Computed values

InP (110) surface, no adsorbates, etch step *PH2 + *PH → *P + PH3(g) (PH3 forming from PH2 and a neighbouring PH; once the site has reacted with 3 HCl), 1.47 nm² cell; HSE06-D3(BJ)//r2SCAN+rVV10 (remark: not checked against measurements; a better way to the gas may need less; the reference surface relaxed to a lower form); desorption energy (E_des) of the gas-phase product: 1.33 eV
hydroxylated hexagonal La2O3(0001), with 10.0 OH per nm², reaction O-H* + Zr(NEtMe)4 → O-Zr(NEtMe)3* + HNEtMe (first ligand exchange), 1.20 nm² cell; ωB97M-V//r2SCAN+rVV10 (remark: not checked against measurements; includes a rearrangement after desorption); E_des of the gaseous product: -0.17 eV
Si(100)-(2×1), with one H on each dimer atom, reaction Si-H* + Co(iPr-amd)2 → Si-Co(iPr-amd)* + HiPr-amd (ligand exchange on a hydrogen-ended surface; iPr-amd = N,N'-diisopropylacetamidinato), 1.18 nm² cell; r2SCAN+rVV10 (remark: not checked against measurements); E_des of the gaseous product: 1.57 eV
amorphous Si₃N₄ substrate covered with NH₂ at 4.3 per nm² and NH at 4.3 per nm², etch step (*N)2(*NH)SiF + HF(g) + HF(g) → (*N)(*NH)SiF2 + *NH + HF(g) (HF breaking the Si-N back bond (to *N), with a second HF as the proton's relay), at the Si that starts bonded to F at 1.61, N at 1.70, N at 1.78 and N at 1.82 Å, whose 1.78 Å bond breaks, 1.16 nm² cell; r2SCAN+rVV10 (remark: not checked against measurements; a better way to the gas may need less; its edge-sharing tetrahedra may be unusually reactive; one patch of a glass that a learned potential made; one site of one small amorphous model; the surface is metastable, as it has a lower form); desorption energy of the gas-phase product: 0.57 eV
amorphous SiO₂ with 4.1 × 10¹⁴ F atoms/cm², etch step (*O)SiF3 + COF2(g) → *OCOF + SiF4(g) (COF2 breaking the last Si-O back bond; once the site has reacted with 2 HF), at the Si that starts bonded to F at 1.56, F at 1.57, F at 1.57 and O at 1.60 Å, whose 1.60 Å bond breaks, 1.45 nm² cell; HSE06-D3(BJ)//r2SCAN+rVV10 with a CCSD(T) cluster correction (remark: not checked against measurements; a better way to the gas may need less; one patch of a glass that a learned potential made; one site of one small amorphous model; the surface is metastable, as it has a lower form); desorption energy of the gas-phase product: 0.39 eV
fluorinated monoclinic ZrO2(-111), with 18.0 F per nm², ligand transfer F* + BBr3 → Br* + BFBr2, which hands Br to a top Zr atom (originally bonded to 5 F and 3 O), 1.33 nm² cell; HSE06-D3(BJ)//r2SCAN+rVV10 (remark: not checked against measurements; includes a rearrangement after desorption; the starting site has a lower form; the surface is metastable, as it has a lower form); desorption energy (E_des) of the gas-phase product: -0.11 eV
otherwise clean Si(001)-2×1, reaction CH3* + H* → CH4(g) (recombinative desorption) at facing atoms of two dimer rows (Ge-CH3 and Ge-H), 2.36 nm² cell; rev-vdW-DF2//r2SCAN+rVV10 (remark: not checked against measurements; a bare dimer is flat rather than buckled in some state; a state with two lone dangling bonds may have a lower, spin-polarized form; includes a rearrangement after desorption; its electronic state is in doubt); E_des of the gaseous product: -0.67 eV
Br-covered NiAl(110) (1.1 Br/nm² on the terrace), etch step *Ni + *Br → NiBr(g) (the Ni is an adatom, and takes Br from the terrace), 0.92 nm² cell; rev-vdW-DF2//r2SCAN+rVV10 (remark: not checked against measurements; its electronic state is in doubt; the open-shell product is less sure); desorption energy (E_des) of the gas-phase product: 3.62 eV
bare (111) surface of cubic bixbyite Y₂O₃, etch step *OH + *OH → *O + H2O(g) (H2O forming from OH and a neighbouring OH; once the site has reacted with 2 HBr), 1.94 nm² cell; rev-vdW-DF2//r2SCAN+rVV10 (remark: not checked against measurements; a better way to the gas may need less); desorption energy of the gas-phase product: 1.29 eV
OH-covered amorphous Al₂O₃ (7.2 nm⁻²), etch step *Al + *OH + HF(g) → *Al-F + H2O(g) (HF turning OH into H2O), 1.11 nm² cell; ωB97M-V//r2SCAN+rVV10 (remark: not checked against measurements; a better way to the gas may need less; one patch of a glass that a learned potential made; other bonds change too; the surface is metastable, as it has a lower form); desorption energy (E_des) of the gas-phase product: 0.78 eV
Ir(111) with 8.8 F per nm² on its terrace, etch step *IrF5 + *F → IrF6(g) (the Ir is an adatom, and takes F from the terrace), 1.02 nm² cell; r2SCAN+rVV10 (remark: not checked against measurements; the open-shell product is less sure; the path was followed in a higher electronic state); desorption energy (E_des) of the gas-phase product: 2.35 eV
LaF₃(0001), ligand transfer F* + SiBr(CH3)3 → Br* + SiF(CH3)3, which hands Br to a top La atom (originally bonded to 9 F), 1.33 nm² cell; RPBE//r2SCAN+rVV10 (remark: not checked against measurements; includes a rearrangement after desorption); desorption energy (E_des) of the gas-phase product: -1.32 eV
4H-SiC(0001) saturated with OH, one on every outermost Si atom, reaction O-H* + Ti(NMe2)4 → O-Ti(NMe2)3* + HNMe2 (first ligand exchange), 0.98 nm² cell; HSE06-D3(BJ)//r2SCAN+rVV10 (remark: not checked against measurements; includes a rearrangement after desorption; on the hexagonally stacked one of this polytype's two terraces); E_des of the gaseous product: -0.42 eV
GaP (110) surface, no adsorbates, etch step *Ga + *PH2 + HCl(g) → *Ga-Cl + PH3(g) (HCl turning PH2 into PH3; once the site has reacted with 2 HCl), 1.25 nm² cell; r2SCAN+rVV10 (remark: not checked against measurements; a better way to the gas may need less); desorption energy (E_des) of the gas-phase product: 1.02 eV
otherwise clean (101̄0)-oriented InN surface, reaction NH3(g) + CH3* → NH2* + CH4(g) (exchange with a surface group; the molecule's H atom bonds to the surface group's C atom, and the rest of the molecule stays on the surface) at a surface In atom, a neighbouring N bears H, 1.61 nm² cell; HSE06-D3(BJ)//r2SCAN+rVV10 (remark: not checked against measurements; includes a rearrangement after desorption); E_des of the gaseous product: 0.07 eV
Ge(110) surface with each topmost Ge atom bonded to one H atom, etch step (*Ge)(*GeH)2GeH + Br(g) → (*Ge)(*GeH)2Ge• + HBr(g) (Br• taking H), 1.36 nm² cell; rev-vdW-DF2//r2SCAN+rVV10 (remark: not checked against measurements; other bonds change too); desorption energy of the gas-phase product: 0.30 eV